Within r2SCAN + SOC, electrons in BaTe2 (I4/mcm) (remark: The undoped crystal's own electrons and holes change the coefficient by 10 μV/K or more up to 10¹⁸ per cm³ at 600 K and up to 10¹⁹ at 900 K, and the second set's often at heavier doping and lower temperature too. Those values hang on the gap, and on giving electrons and holes the same relaxation time. r2SCAN usually makes a gap too narrow. HSE06 gives these bands a gap of 1.06 eV) is found to have a maximum PF/τ at 300 K of 30 ×10¹⁰ W/(m K² s), a maximum PF/τ at 600 K of 79 ×10¹⁰ W/(m K² s) and a maximum PF/τ at 900 K of 110 ×10¹⁰ W/(m K² s).
Conduction electrons in orthorhombic BaSi (Cmcm, orthorhombic) was studied in HSE06 + SOC, where its maximum PF/τ at 300 K equals 0.58 ×10¹⁰ W/(m K² s), its maximum PF/τ at 600 K equals 4.6 ×10¹⁰ W/(m K² s) and its maximum PF/τ at 900 K equals 11 ×10¹⁰ W/(m K² s).
Within r2SCAN + SOC, conduction electrons in triclinic ZnBaSi3O8 (P-1, triclinic) is found to have a maximum PF/τ at 300 K of 2.9 ×10¹⁰ W/(m K² s), a maximum PF/τ at 600 K of 8.0 ×10¹⁰ W/(m K² s) and a maximum PF/τ at 900 K of 14 ×10¹⁰ W/(m K² s).
Within r2SCAN + SOC, conduction electrons in tetragonal In2CuAgTe4 (I-4, tetragonal) (remark: The undoped crystal's own electrons and holes change the coefficient by 10 μV/K or more up to 10¹⁸ per cm³ at 600 K and up to 10¹⁸ at 900 K, and the second set's often at heavier doping and lower temperature too. Those values hang on the gap, and on giving electrons and holes the same relaxation time. r2SCAN usually makes a gap too narrow. HSE06 gives these bands a gap of 0.75 eV) is found to have a peak τ-scaled power factor σS²/τ at 300 K under the constraint abs(S) ≥ 100 μV K⁻¹ of 0.77 ×10¹⁰ W/(m K² s) and a peak τ-scaled power factor σS²/τ at 600 K under the constraint abs(S) ≥ 100 μV K⁻¹ of 2.5 ×10¹⁰ W/(m K² s).
Within HSE06 + SOC, p-type transport in orthorhombic SrBr2·H2O (Pnma, orthorhombic) is found to have a maximum PF/τ at 300 K of 4.6 ×10¹⁰ W/(m K² s), a maximum PF/τ at 600 K of 10 ×10¹⁰ W/(m K² s) and a maximum PF/τ at 900 K of 16 ×10¹⁰ W/(m K² s).
Within HSE06 + SOC, conduction electrons in rhombohedral Zr3LaF15 (R3m, rhombohedral) (remark: The electrons are so heavy that they may hop rather than move in bands, which the calculation assumes) is found to have a maximum PF/τ at 300 K of 4.8 ×10¹⁰ W/(m K² s), a maximum PF/τ at 600 K of 4.1 ×10¹⁰ W/(m K² s) and a maximum PF/τ at 900 K of 3.9 ×10¹⁰ W/(m K² s).
Within HSE06 + SOC, conduction electrons in tetragonal TiCu2Ag2S4 (I-42m, tetragonal) is found to have a maximum PF/τ at 300 K of 12 ×10¹⁰ W/(m K² s), a maximum PF/τ at 600 K of 28 ×10¹⁰ W/(m K² s) and a maximum PF/τ at 900 K of 38 ×10¹⁰ W/(m K² s).
Within r2SCAN + SOC, electrons in Cs2TiCl6 (Fm-3m) is found to have a maximum PF/τ at 300 K of 12 ×10¹⁰ W/(m K² s), a maximum PF/τ at 600 K of 13 ×10¹⁰ W/(m K² s) and a maximum PF/τ at 900 K of 11 ×10¹⁰ W/(m K² s).